According to HSE06@PBE, GeSi$_2$O$_6$ in C222 has a calculated band gap of 6.36 eV.
At the PET-MAD-S 1.6 (machine-learned potential) level, In$_2$CdTe$_4$ in P1 shows an energy of formation of -0.51 eV per atom.